First-principles data

Compound & Space group & Case & Method & Remark & Result \\
\hline
YAgAl4Ge2 & R-3m & (11-20) surface, 4.2 Å film & HISS & - & density of states within about 0.2 eV of the Fermi level 0.416 states/eV per atom \\
SrMgAu$_{5}$ & I-4m2 & (100)-oriented surface, film 14.3 angstroms in thickness & DFT (r2SCAN) & - & density of states within about 0.2 eV of the Fermi level 0.279 states/eV per atom \\
Zr$_{2}$Ta$_{2}$Rh & I4/mmm & (101)-oriented surface, film 13.0 angstroms in thickness & DFT (PBEsol) & - & density of states within about 0.2 eV of the Fermi level 0.948 states/eV per atom \\
BaPt2Zn4 & - & (100) film, about 8 Å thick (on the ordered crystal's own axes), with Ga for the outermost Zn & DFT (PBEsol) & - & density of states within about 0.2 eV of the Fermi level 0.358 states/eV per atom \\
VPt$_{5}$Ni$_{6}$ & Immm & (001)-oriented surface, film 5.6 angstroms in thickness & DFT (PBEsol) & - & density of states within about 0.2 eV of the Fermi level 1.474 states/eV per atom; spin polarisation near the Fermi level -36.94 %; largest spin moment on one atom 0.503 μB \\
SrAg$_{5}$In & I-4m2 & (100)-oriented surface, film 10.8 angstroms in thickness & r2SCAN+D4 & doubtful & density of states within about 0.2 eV of the Fermi level 0.308 states/eV per atom \\
TaRu$_{2}$In & Fm-3m & (110)-oriented surface, film 4.5 angstroms in thickness & WC & doubtful & density of states within about 0.2 eV of the Fermi level 1.019 states/eV per atom \\
LaFe$_{2}$Si & R-3m & (11-20)-oriented surface, film 6.1 angstroms in thickness & optPBE-vdW & - & density of states within about 0.2 eV of the Fermi level 1.071 states/eV per atom; spin polarisation near the Fermi level -7.64 %; largest spin moment on one atom 2.056 μB \\
HfZrTaSe$_{6}$ & R3 & - & HSE06+D3(BJ) & - & density of states within about 0.2 eV of the Fermi level 0.316 states/eV per atom \\
Hf$_{2}$NiC & Cmcm & (001)-oriented surface, film 5.1 angstroms in thickness & BLYP & - & density of states within about 0.2 eV of the Fermi level 0.721 states/eV per atom \\
ScWO4 & Cmmm & (010) surface, 3.5 Å film & DFT (r2SCAN) & - & density of states within about 0.2 eV of the Fermi level 0.521 states/eV per atom \\
Ti2Nb2In & - & (010) film, about 11 Å thick (on the ordered crystal's own axes) & hybrid DFT (HSE06) & - & density of states within about 0.2 eV of the Fermi level 0.848 states/eV per atom \\
TaNbVW & F-43m & (110)-oriented surface, film 11.2 angstroms in thickness & DFT (LDA) & - & density of states within about 0.2 eV of the Fermi level 1.235 states/eV per atom \\
Hf$_{3}$PtCu$_{2}$Zn$_{3}$ & P-62m & (10-10)-oriented surface, film 11.8 angstroms in thickness & GAM & - & density of states within about 0.2 eV of the Fermi level 0.986 states/eV per atom \\
ScZrRuAg & P4mm & (110)-oriented surface, film 9.0 angstroms in thickness & HSEsol+SOC & - & density of states within about 0.2 eV of the Fermi level 0.516 states/eV per atom \\
Ba$_{2}$TiMnSe$_{6}$ & P-3m1 & - & hybrid DFT (HSE06) & not the ground state & density of states within about 0.2 eV of the Fermi level 0.123 states/eV per atom; spin polarisation near the Fermi level 76.02 %; largest spin moment on one atom 3.510 μB \\
Ru2IrCo & P-6m2 & (11-20) surface, 6.7 Å film & DFT (r2SCAN) & - & density of states within about 0.2 eV of the Fermi level 1.111 states/eV per atom; spin polarisation near the Fermi level 1.42 %; largest spin moment on one atom 2.133 μB \\
MnFeAl & I4mm & - & HSE12 & - & density of states within about 0.2 eV of the Fermi level 0.181 states/eV per atom; spin polarisation near the Fermi level 45.64 %; largest spin moment on one atom 3.576 μB \\
iron chromium sulfide (FeCr$_{2}$S$_{4}$) & C2/m & - & SCAN+rVV10 & - & density of states within about 0.2 eV of the Fermi level 0.532 states/eV per atom \\
TiSnS3Se & Imm2 & (110) surface, 5.0 Å film & hybrid DFT (HSE06) & - & density of states within about 0.2 eV of the Fermi level 0.190 states/eV per atom \\
Sc$_{3}$RuPt$_{2}$ & - & (10-10) thin film, ~12 Å thick ({211} of the parent cubic lattice), outermost Pt replaced by Cu & rVV10 & doubtful & density of states within about 0.2 eV of the Fermi level 0.552 states/eV per atom \\
Sc6NiZn5 & Cmmm & (010) surface, 20.8 Å film & hybrid DFT (HSE06) & - & density of states within about 0.2 eV of the Fermi level 0.540 states/eV per atom \\
V$_{8}$Ni & I4/mmm & (100)-oriented surface, film 17.4 angstroms in thickness & hybrid DFT (HSE06) & doubtful: the cells may be in different spin or electronic states, so their differences needn't come from the stated change & density of states within about 0.2 eV of the Fermi level 0.775 states/eV per atom \\
Sc$_{2}$BiO & P4/nmm & (001)-oriented surface, film 8.3 angstroms in thickness & DFT (PBEsol) & - & density of states within about 0.2 eV of the Fermi level 0.755 states/eV per atom \\
Sc5SeS5 & C2/m & (100) surface, 16.4 Å film & DFT (LDA) & - & density of states within about 0.2 eV of the Fermi level 0.426 states/eV per atom \\
Pt$_{3}$Pd$_{2}$ & I4/mmm & (110)-oriented surface, film 5.8 angstroms in thickness & DFT (r2SCAN) & - & density of states within about 0.2 eV of the Fermi level 1.784 states/eV per atom \\
Ca$_{4}$Sn$_{2}$N & - & (001) thin film, about 7 Å thick, orientation given in the ordered crystal's axes, with cadmium in place of the outermost calcium & hybrid DFT (HSE06) & - & density of states within about 0.2 eV of the Fermi level 0.293 states/eV per atom \\
BaInP & P4/nmm & - & DFT (PBEsol) & - & density of states within about 0.2 eV of the Fermi level 0.282 states/eV per atom; shear modulus (Hill average) 17.83 GPa; Young's modulus (Hill average) 45.63 GPa; elastic constant C11 60.01 GPa; elastic constant C12 32.09 GPa; elastic constant C13 9.18 GPa \\
Mg$_{2}$Rh$_{3}$In & P4/mmm & (101)-oriented surface, film 11.9 angstroms in thickness & DFT (r2SCAN) & - & density of states within about 0.2 eV of the Fermi level 0.496 states/eV per atom \\
FePdNi4 & C2/m & - & HSEsol & - & density of states within about 0.2 eV of the Fermi level 0.279 states/eV per atom; spin polarisation near the Fermi level -24.50 %; largest spin moment on one atom 3.491 μB \\
V$_{2}$Al$_{3}$ & P4$_{1}$32 & (110)-oriented surface, film 9.4 angstroms in thickness & hybrid DFT (HSE06) & - & density of states within about 0.2 eV of the Fermi level 0.387 states/eV per atom \\
BaMg$_{2}$Sn$_{2}$ & P4/nmm & (100)-oriented surface, film 4.9 angstroms in thickness & r2SCAN+rVV10 & doubtful & density of states within about 0.2 eV of the Fermi level 0.399 states/eV per atom \\